When C14 Laves phase Mn2Th is calculated with DFT (r2SCAN), the modulus of rigidity is 49 GPa and the Young's modulus E is 116 GPa.
When alpha-dibasic lead sulfate is calculated with r2SCAN+rVV10, the modulus of rigidity is 18 GPa and the Young's modulus E is 48 GPa.
When KTaSe2 (space group P63/mmc) is calculated with DFT (r2SCAN), the ρ is 6.94 g/cm^3, the energy above the convex hull of competing phases is -9 meV per atom and the cohesive energy of the solid is 4.55 eV/atom.
When cubic francium thorium bromide Fr2ThBr6 (space group Fm-3m, cubic) is calculated with hybrid DFT (HSE06), the calculated Eg^dir is 5.30 eV.
We ran r2SCAN+rVV10 on CdAs2 (space group Pna21) (gap: HSE06, wavelength: 589, thickness: 500) and found that its calculated Kane energy at the minimum direct band gap is 1.80 eV.
We ran DFT (r2SCAN) on tetragonal Mg3B2N4 (space group P4_2/nnm, tetragonal) and found that its net spin moment is 0.00 μB/atom.
When K2Na5O2I3 (space group I4/mmm) is calculated with DFT (r2SCAN), the calculated band gap is 2.65 eV.
We ran DFT-PBE on tetragonal Be3CO2N2 (space group P-4m2, tetragonal) and found that its mean atomic volume is 6.5 Å^3/atom.
When LuSI (space group Pmmn) is calculated with r2SCANh, the calculated Eg^dir is 3.63 eV, the ρ is 5.41 g/cm^3 and the energy above the convex hull of competing phases is -26 meV per atom. Measurements on LuSI (hexagonal) find a density of 5.7 g/cm³ (X-ray density).
When GaCr4S8 (space group F-43m) is calculated with DFT-PBE, the heat of formation is -0.70 eV/atom.
When orthorhombic radium titanium rhenium oxide Ra2TiReO6 (space group Cmm2, orthorhombic) is calculated with r2SCAN+U, the mean atomic volume is 13.5 Å^3/atom.
We ran DFT-PBE on tetragonal sodium lanthanum antimonide NaLa2Sb4 (space group P-4m2, tetragonal) and found that its net spin moment is 0.00 μB/atom.
When NaCa2Pt2 (space group Immm) is calculated with DFT (r2SCAN), the heat of formation is -0.72 eV/atom.
We ran DFT (r2SCAN) on orthorhombic FeNiPt intermetallic (space group Imm2, orthorhombic) and found that its ρ is 13.39 g/cm^3, its energy above the convex hull of competing phases is 46 meV per atom, its cohesive energy of the solid is 5.23 eV/atom and its DOS at the Fermi level is 0.53 per eV per atom.
When monoclinic gadolinium cobalt germanide Gd2CoGe2 (space group C2/m, monoclinic) is calculated with DFT (r2SCAN), the bulk modulus is 86 GPa.
We ran DFT-PBE on tetragonal niobium beryllium silicide NbBeSi (space group P4/nmm, tetragonal) and found that its modulus of rigidity is 96 GPa and its Young's modulus E is 242 GPa.